Computed values

## MoSSe (No. 186), atomically thin sheet, 1-layer
LDA results
remark: doubtful
CBM effective mass: 0.53 m₀

## 2H-MoTe2 (No. 194), Bi(Mo) center, -2% biaxial strain in the (0001) plane, 1/8 doping
rev-vdW-DF2 results
remark: doubtful
substitution energy: 3.4 eV

## hexagonal La2O2S, (11-20) slab, 6.0 Å thin film
HSE06@PBE results
ionization potential (IP): 4.7 eV

## IrCo3Si4 (No. 146), Fe(Ir) center, 1/4 substitution
r²SCAN+rVV10 results
substitution energy: 0.6 eV